Simulation summary

rev-vdW-DF2//r2SCAN+rVV10 gives the removal of one surface atom as Ru(g) on Ru(10-10) surface carrying 2.2 adsorbed oxygen atoms per nm², with no termination before adsorption (lateral cell area of 0.92 nm²) (remark: not checked against measurements; an upper bound; r2SCAN+rVV10's magnetism here may be an artefact) a lowest removal energy found among the sites, with any ligands supplied by the surface of 8.23 eV.